## KO8PrS2 in P-1, No. 2
r2SCAN results
phonon free energy F_ph(50 K): 88 meV atom⁻¹
phonon free energy F_ph(100 K): 86 meV atom⁻¹
phonon free energy F_ph(200 K): 76 meV atom⁻¹
phonon free energy F_ph(298 K): 59 meV atom⁻¹
phonon free energy F_ph(600 K): -24 meV atom⁻¹
phonon free energy F_ph(1000 K): -186 meV atom⁻¹

## BaLiSb in P63/mmc, No. 194
r2SCAN+rVV10 results
phonon free energy F_ph(50 K): 27 meV atom⁻¹
phonon free energy F_ph(100 K): 21 meV atom⁻¹
phonon free energy F_ph(200 K): -4 meV atom⁻¹
phonon free energy F_ph(298 K): -40 meV atom⁻¹
phonon free energy F_ph(600 K): -192 meV atom⁻¹
phonon free energy F_ph(1000 K): -453 meV atom⁻¹

## SmPS in Pnma
r2SCAN results
phonon free energy F_ph(50 K): 39 meV atom⁻¹
phonon free energy F_ph(100 K): 36 meV atom⁻¹
phonon free energy F_ph(200 K): 21 meV atom⁻¹
phonon free energy F_ph(298 K): -4 meV atom⁻¹
phonon free energy F_ph(600 K): -123 meV atom⁻¹
phonon free energy F_ph(1000 K): -339 meV atom⁻¹

## O4PdScZn in C2/c, No. 15
r2SCAN results
phonon free energy F_ph(50 K): 63 meV atom⁻¹
phonon free energy F_ph(100 K): 62 meV atom⁻¹
phonon free energy F_ph(200 K): 53 meV atom⁻¹
phonon free energy F_ph(298 K): 37 meV atom⁻¹
phonon free energy F_ph(600 K): -48 meV atom⁻¹
phonon free energy F_ph(1000 K): -218 meV atom⁻¹

## Li9NS3 in Pm-3m, No. 221
r2SCAN results
phonon free energy F_ph(50 K): 61 meV atom⁻¹
phonon free energy F_ph(100 K): 60 meV atom⁻¹
phonon free energy F_ph(200 K): 53 meV atom⁻¹
phonon free energy F_ph(298 K): 38 meV atom⁻¹
phonon free energy F_ph(600 K): -46 meV atom⁻¹
phonon free energy F_ph(1000 K): -214 meV atom⁻¹

## TlPrMo2O8 in P4/nnc
r2SCAN results
phonon free energy F_ph(50 K): 63 meV atom⁻¹
phonon free energy F_ph(100 K): 60 meV atom⁻¹
phonon free energy F_ph(200 K): 45 meV atom⁻¹
phonon free energy F_ph(298 K): 22 meV atom⁻¹
phonon free energy F_ph(600 K): -84 meV atom⁻¹
phonon free energy F_ph(1000 K): -280 meV atom⁻¹

## Zr11Os4 in Fm-3m
r2SCAN results
phonon free energy F_ph(50 K): 25 meV atom⁻¹
phonon free energy F_ph(100 K): 20 meV atom⁻¹
phonon free energy F_ph(200 K): -2 meV atom⁻¹
phonon free energy F_ph(298 K): -36 meV atom⁻¹
phonon free energy F_ph(600 K): -184 meV atom⁻¹
phonon free energy F_ph(1000 K): -439 meV atom⁻¹

## silicon diselenide (SiSe2) in P21/c, No. 14
r2SCAN+rVV10 results
phonon free energy F_ph(50 K): 39 meV atom⁻¹
phonon free energy F_ph(100 K): 34 meV atom⁻¹
phonon free energy F_ph(200 K): 14 meV atom⁻¹
phonon free energy F_ph(298 K): -15 meV atom⁻¹
phonon free energy F_ph(600 K): -147 meV atom⁻¹
phonon free energy F_ph(1000 K): -381 meV atom⁻¹

## Cs2P2Si in Ibam, No. 72
r2SCAN+rVV10 results
phonon free energy F_ph(50 K): 33 meV atom⁻¹
phonon free energy F_ph(100 K): 27 meV atom⁻¹
phonon free energy F_ph(200 K): 3 meV atom⁻¹
phonon free energy F_ph(298 K): -32 meV atom⁻¹
phonon free energy F_ph(600 K): -178 meV atom⁻¹
phonon free energy F_ph(1000 K): -432 meV atom⁻¹

## cubic promethium oxide
r2SCAN results
phonon free energy F_ph(50 K): 53 meV atom⁻¹
phonon free energy F_ph(100 K): 51 meV atom⁻¹
phonon free energy F_ph(200 K): 40 meV atom⁻¹
phonon free energy F_ph(298 K): 20 meV atom⁻¹
phonon free energy F_ph(600 K): -79 meV atom⁻¹
phonon free energy F_ph(1000 K): -269 meV atom⁻¹

## F6MgRh in R-3, No. 148
r2SCAN results
phonon free energy F_ph(50 K): 57 meV atom⁻¹
phonon free energy F_ph(100 K): 56 meV atom⁻¹
phonon free energy F_ph(200 K): 45 meV atom⁻¹
phonon free energy F_ph(298 K): 27 meV atom⁻¹
phonon free energy F_ph(600 K): -68 meV atom⁻¹
phonon free energy F_ph(1000 K): -250 meV atom⁻¹